We ran r2SCAN+D3(BJ) on C₁₃H₆F₄O₄Te (space group P2₁2₁2₁) and found that its calculated band gap is 2.5 eV.

We ran DFT-LDA on Ag1 Na2 O2 Rb1 (space group I4/mmm) (on the lattice of CsNa2AgO2) and found that its calculated band gap is 1.6 eV.

We ran DFT (PBEsol) on B1 Be2 H1 O3 (space group R3̄c) (-1.5% biaxial strain in the (0001) plane) and found that its calculated band gap is 6.2 eV.

We ran HSE03 on Mn1 Se1 (space group R3̄m) and found that its calculated band gap is 2.0 eV. Experimentally, Mn1 Se1 (NaCl type, Fm-3m) has a band gap of 2.5 eV.

We ran r2SCAN meta-GGA on C2 Mo1 Si1 (space group P4̄m2) and found that its calculated band gap is 0.0 eV.

When Cr1 V8 W3 (space group C2/m) is calculated with HSEsol, the calculated band gap is 0.0 eV.

When Cl6 Rb1 V1 (space group C2/m) is calculated with sX-LDA, the calculated band gap is 1.8 eV.

When Tl5Br4I (space group C2/m) (+3% biaxial strain in the (001) plane, other dimensions held) is calculated with HSE06 hybrid DFT, the calculated band gap is 3.0 eV.

We ran SCAN0 on P2 Pb3 Se6 (space group P3̄) and found that its calculated band gap is 2.1 eV.

When Al3 Cu5 Ir4 (space group P3m1) is calculated with HISS+SOC, the calculated band gap is 0.0 eV.

We ran DD-RSH-CAM on Na9 P1 Te3 (space group Pm3̄m) and found that its calculated band gap is 1.8 eV.

When Cs5CuAs2 (space group R-3m) is calculated with HSE12s, the calculated band gap is 1.4 eV.

We ran HSE06 hybrid DFT on B1 Ga1 N2 (space group P4̄m2) (+2% uniaxial strain along [110], other dimensions held) and found that its calculated band gap is 4.3 eV.

When C6N4 (space group P21/c) (at 8 GPa) is calculated with r2SCAN+D3(BJ), the calculated band gap is 1.6 eV.

When BiIn5S2Te7 (space group Cm) is calculated with HSE06+D3(BJ), the calculated band gap is 0.5 eV.

We ran HSE06 hybrid DFT on Cu3 Li1 Te4 Zr1 (space group P4̄3m) (+1.2% shear strain between [001] and [110]) and found that its calculated band gap is 2.2 eV.

When La4Ir3Zn (space group Pmm2) (+3% uniaxial strain along [100]) is calculated with SG4, the calculated band gap is 0.0 eV.

We ran HISS on Au1 Pd2 Ta1 (space group I4/mmm) (on the lattice of TaPd2Cu) and found that its calculated band gap is 0.0 eV.

When MnPd8 (space group I4/mmm) (spins ferromagnetic) is calculated with HSE12s, the calculated band gap is 0.0 eV.

When KLiSeO4 (space group I-4m2) is calculated with HSE06 hybrid DFT (remark: doubtful: a missing or small moment may come from starting with too little spin, or none), the calculated band gap is 0.0 eV.

We ran OFR2 on Hg1 Pb1 Te3 Zn1 (space group I4mm) (at 4 GPa) and found that its calculated band gap is 0.0 eV.

When Hg2 Se1 Te2 Zn1 (space group P3m1) (at 4 GPa) is calculated with TASK, the calculated band gap is 0.3 eV.

When Al1 Cr2 Lu1 O6 (space group R3) (on the lattice of ScCr2AlO6) is calculated with HSE06 hybrid DFT, the calculated band gap is 4.3 eV.

We ran GAM on ordered Cd₀.₇₅Mg₀.₂₅Se₀.₆₂₅Te₀.₃₇₅ (space group P3m1) and found that its calculated band gap is 0.3 eV.